DFT results

When NbAg intermetallic (R-3m) is calculated with PET-OMAD-S (machine-learned potential), the energy of formation is 0.2 eV/atom.